Computed values

Q: What does DFT (PBEsol) give for In₄PAs₃ [Pmm2] (+1.2% biaxial strain in the (001) plane)?
A: The largest As–ligand distance in the first coordination shell is 2.653 angstrom and the lattice strain perpendicular to the (001) planes is -1.440 %.

Task: estimate the DFT (PBEsol) result for Y₄BiAsO₄ [C2/m] (-3% uniaxial strain along [010]).
Answer: largest As–ligand distance in the first coordination shell 3.846 angstrom and average transverse strain 1.064 %

Task: estimate the DFT (PBE) result for Ta2AsP [Imm2] (+1.5% uniaxial strain along [010]).
Answer: largest As–ligand distance in the first coordination shell 2.630 angstrom and average transverse strain -0.533 %

Task: estimate the r2SCAN meta-GGA result for B₃PAs₂ [Imm2].
Answer: largest As–ligand distance in the first coordination shell 2.077 angstrom

Q: What does DFT (PBEsol) give for B₄NP₂As [Amm2] (at 12 GPa)?
A: The largest As–ligand distance in the first coordination shell is 1.992 angstrom and the volume strain εV is -5.850 %.

Q: What does DFT (PBEsol) give for Ga5AlP4As2 [Cm] (-3% biaxial strain in the (100) plane)?
A: The largest As–ligand distance in the first coordination shell is 2.415 angstrom and the lattice strain perpendicular to the (100) planes is 2.698 %.

Q: What does DFT (PBE) give for InAlAsSb [Pmm2] (-1.5% biaxial strain in the (100) plane)?
A: The largest As–ligand distance in the first coordination shell is 2.659 angstrom and the lattice strain perpendicular to the (100) planes is 1.049 %.

Task: estimate the r2SCAN meta-GGA result for In₄P₂AsSb [Pm] (+1.5% uniaxial strain along [001]).
Answer: largest As–ligand distance in the first coordination shell 2.717 angstrom and average transverse strain -0.405 %

Task: estimate the r2SCAN meta-GGA result for GaB5As6 [Pmm2] (-3% uniaxial strain along [001]).
Answer: largest As–ligand distance in the first coordination shell 2.308 angstrom and average transverse strain 0.706 %

Task: estimate the DFT (PBE) result for ZnSnPAs [Pmm2] (-1% uniaxial strain along [010]).
Answer: largest As–ligand distance in the first coordination shell 2.630 angstrom and average transverse strain 0.243 %

Task: estimate the DFT (PBE) result for Ga₂Al₂N₃As [Cm] (+1.5% uniaxial strain along [001]).
Answer: largest As–ligand distance in the first coordination shell 2.309 angstrom and average transverse strain -0.380 %

Task: estimate the r2SCAN meta-GGA result for PtCuAsS₂ [Cmc2₁].
Answer: largest As–ligand distance in the first coordination shell 2.460 angstrom

Task: estimate the DFT (PBEsol) result for In₂Ga₈As₅Sb₅ [Cm] (-2% biaxial strain in the (001) plane).
Answer: largest As–ligand distance in the first coordination shell 2.606 angstrom and lattice strain perpendicular to the (001) planes 1.462 %

Task: estimate the DFT (PBEsol) result for Cd2As3I [C2/c] (+3% biaxial strain in the (001) plane).
Answer: largest As–ligand distance in the first coordination shell 2.711 angstrom and lattice strain perpendicular to the (001) planes -2.072 %

Q: What does DFT (PBE) give for In₂GaAs₃ [Imm2] (+1% biaxial strain in the (001) plane)?
A: The largest As–ligand distance in the first coordination shell is 2.682 angstrom and the lattice strain perpendicular to the (001) planes is -1.041 %.

Q: What does DFT (PBEsol) give for Ga2AlPAs2 [C2] (+2.25% biaxial strain in the (001) plane)?
A: The largest As–ligand distance in the first coordination shell is 2.473 angstrom and the lattice strain perpendicular to the (001) planes is -2.157 %.

Q: What does DFT (PBEsol) give for In₄GaP₄As [Cm] (-1% biaxial strain in the (001) plane)?
A: The largest As–ligand distance in the first coordination shell is 2.609 angstrom and the lattice strain perpendicular to the (001) planes is 0.999 %.

Q: What does DFT (PBE) give for In₃GaP₂As₂ [Cm] (-0.8% biaxial strain in the (010) plane)?
A: The largest As–ligand distance in the first coordination shell is 2.659 angstrom and the lattice strain perpendicular to the (010) planes is 0.535 %.

Q: What does DFT (PBE) give for KNaGeAs₂ [Ima2] (-0.5% biaxial strain in the (001) plane)?
A: The largest As–ligand distance in the first coordination shell is 2.490 angstrom and the lattice strain perpendicular to the (001) planes is 0.389 %.

Q: What does r2SCAN meta-GGA give for In₅P₃As₂ [Cm] (-0.5% uniaxial strain along [001])?
A: The largest As–ligand distance in the first coordination shell is 2.633 angstrom and the average transverse strain is 0.114 %.

Q: What does DFT (PBE) give for In₃PAsSb [Cm] (+2.25% biaxial strain in the (001) plane)?
A: The largest As–ligand distance in the first coordination shell is 2.726 angstrom and the lattice strain perpendicular to the (001) planes is -1.958 %.

Task: estimate the r2SCAN meta-GGA result for Al2Ga4P3As3 [P1] (-2% uniaxial strain along [010]).
Answer: largest As–ligand distance in the first coordination shell 2.451 angstrom and average transverse strain 0.468 %

Q: What does DFT (PBEsol) give for FeAsS [P21/c] (-0.75% biaxial strain in the (001) plane)?
A: The largest As–ligand distance in the first coordination shell is 2.375 angstrom and the lattice strain perpendicular to the (001) planes is 0.287 %.

Q: What does DFT (PBEsol) give for Nb₄AsP₃ [C2] (-0.8% biaxial strain in the (001) plane)?
A: The largest As–ligand distance in the first coordination shell is 2.563 angstrom and the lattice strain perpendicular to the (001) planes is 0.332 %.